First-principles data

Crystal, Space group, System, Method, Remark, "Equilibrium Ea for Ir-vacancy-assisted diffusion from the ground-state site, Ir-rich [eV]", "Activation energy for Ir-vacancy-mediated diffusion at equilibrium under O-rich conditions, referenced to the most stable site [eV]"
IrO2, "P42/mnm, No. 136", "titanium impurity atoms dissolved, rich limits set by the pure elements or spontaneous vacancies, ignoring other compounds", PBEsol on r2SCAN geometries, the same calculation in r2SCAN missed its lab check; this route is in doubt, 7.57, 4.92